Within rev-vdW-DF2//r²SCAN+rVV10, the reaction Al* + 3 F* + 3 HCl(g) → Al vacancy + AlCl3(g) + 3 HF(g) at a top Al atom (originally bonded to 2 O and 2 F) on non-crystalline Al2O3 with 7.2 F atoms per square nanometre (lateral cell area of 1.11 nm²) (remark: r2SCAN+rVV10 missed its lab check on which materials etch; one patch of a glass that a learned potential made; the surface is metastable, as it has a lower form) is found to have an overall reaction energy per atom removed of 3.48 eV. Within RPBE//r²SCAN+rVV10, the reaction Al* + 3 F* + Ga(NMe2)3(g) → AlF2(NMe2)(g) + GaF(NMe2)2(g) at the added Al atom (originally bonded to 5 F) on defective α-AlF3(01-12) surface with one AlF3 added as an ad-unit (lateral cell area of 1.92 nm²) (remark: r2SCAN+rVV10 missed its lab check on which materials etch) is found to have an overall reaction energy per atom removed of 1.83 eV. The etch reaction GaF3(s) + CH4(g) → GaF2(CH3)(g) + HF(g) of bulk GaF3 (space group R-3c) was studied in HSE06-D3(BJ)//r²SCAN+rVV10 (remark: only r2SCAN+rVV10 has a lab check's verdict), where its overall reaction energy per atom removed equals 2.98 eV. The reaction Hf* + 4 Cl* + 3 C2H6(g) → Hf vacancy + HfCl(C2H5)3(g) + 3 HCl(g) at a top Hf atom (originally bonded to 4 O and 3 Cl) on chlorine-terminated m-HfO2(-111) with a Cl surface density of 9.2 nm⁻² (lateral cell area of 1.31 nm²) was studied in ωB97M-V//r²SCAN+rVV10 (remark: r2SCAN+rVV10 missed its lab check on which materials etch; includes the strain of a crowded layer; may include a rearrangement of the surface), where its overall reaction energy per atom removed equals 8.48 eV. Within RPBE//r²SCAN+rVV10, the reaction Hf* + 4 F* + 3 Hacac(g) → HfF(acac)3(g) + 3 HF(g) at the added Hf atom (originally bonded to 6 F) on HfF4(100) carrying one additional HfF4 formula unit (lateral cell area of 1.52 nm²) (remark: r2SCAN+rVV10 missed its lab check on which materials etch) is found to have an overall reaction energy per atom removed of 0.85 eV. Within HSE06-D3(BJ)//r²SCAN+rVV10, the reaction Hf* + 4 Hhfac(g) → Hf vacancy holding 4 H + Hf(hfac)4(g) at a top Hf atom (originally bonded to 6 O) on clean m-HfO2(-111) (lateral cell area of 1.31 nm²) (remark: r2SCAN+rVV10 missed its lab check on which materials etch) is found to have an overall reaction energy per atom removed of -2.63 eV. Within rev-vdW-DF2//r²SCAN+rVV10, the reaction In* + 3 HCl(g) + PMe3(g) → In vacancy holding 3 H + InCl3(PMe3)(g) at a top In atom (originally bonded to 5 O) on pristine bixbyite In2O3(111) surface (lateral cell area of 1.78 nm²) (remark: not checked against measurements; the last uptake includes an O atom's return to its site) is found to have an overall reaction energy per atom removed of -2.68 eV. The reaction Hf* + 4 F* + 2 H2(g) → Hf vacancy + HfH2F2(g) + 2 HF(g) at a top Hf atom (originally bonded to 6 F) on amorphous form of HfF4 (lateral cell area of 1.39 nm²) was studied in ωB97M-V//r²SCAN+rVV10 (remark: r2SCAN+rVV10 missed its lab check on which materials etch; one site of one small amorphous model), where its overall reaction energy per atom removed equals 7.25 eV. The reaction La* + 3 F* + 3 CH3OH(g) → La vacancy + La(OCH3)3(g) + 3 HF(g) at a top La atom (originally bonded to 9 F) on (0001)-oriented LaF3 surface (lateral cell area of 1.33 nm²) was studied in r²SCAN+rVV10 (remark: this method missed its lab check on which materials etch), where its overall reaction energy per atom removed equals 8.29 eV. Within HSE06-D3(BJ)//r²SCAN+rVV10, the reaction Zr* + 4 F* + 4 CF3COOH(g) → Zr vacancy + Zr(CF3COO)4(g) + 4 HF(g) at a top Zr atom (originally bonded to 6 F) on (100) crystal plane of beta-phase ZrF4, as a surface (lateral cell area of 1.54 nm²) (remark: r2SCAN+rVV10 missed its lab check on which materials etch) is found to have an overall reaction energy per atom removed of 3.99 eV. Within rev-vdW-DF2//r²SCAN+rVV10, the etch reaction NiCl2(s) + PEt3(g) → NiCl2(PEt3)(g) of bulk solid NiCl2 (space group R-3m) (remark: only r2SCAN+rVV10 has a lab check's verdict; a structure isn't fully relaxed; another spin state is close in energy) is found to have an overall reaction energy per atom removed of -0.02 eV. The etch reaction MgCl2(s) + 2 HCOOH(g) → Mg(HCOO)2(g) + 2 HCl(g) of bulk solid MgCl2 (space group R-3m) was studied in ωB97M-V//r²SCAN+rVV10 (remark: only r2SCAN+rVV10 has a lab check's verdict), where its overall reaction energy per atom removed equals 2.27 eV. The reaction Sc* + 3 F* + CH4(g) → Sc vacancy + ScF2(CH3)(g) + HF(g) at a top Sc atom (originally bonded to 5 F) on ScF3(100) surface at its five-coordinated site (lateral cell area of 1.62 nm²) was studied in HSE06-D3(BJ)//r²SCAN+rVV10 (remark: r2SCAN+rVV10 missed its lab check on which materials etch; the vacancy's form may be peculiar to r2SCAN+rVV10), where its overall reaction energy per atom removed equals 8.36 eV. The reaction Ir* + 2 HCl(g) + 2 PMe3(g) → IrCl2(PMe3)2(g) + H2(g) at the added Ir atom (originally bonded to 3 Ir) on Ir(111) + adatom (lateral cell area of 1.59 nm²) was studied in rev-vdW-DF2//r²SCAN+rVV10 (remark: not checked against measurements; its electronic state is in doubt), where its overall reaction energy per atom removed equals -2.96 eV. The reaction Ga* + 3 F* + Ga(NMe2)3(g) → Ga vacancy + GaF2(NMe2)(g) + GaF(NMe2)2(g) at a top Ga atom (originally bonded to 3 F and 2 O) on fluorinated β-Ga2O3(010), with 11.6 F per nm² (1.37 nm² cell) was studied in RPBE//r²SCAN+rVV10 (remark: r2SCAN+rVV10 missed its lab check on which materials etch; the surface is metastable, as it has a lower form), where its overall reaction energy per atom removed equals 1.62 eV.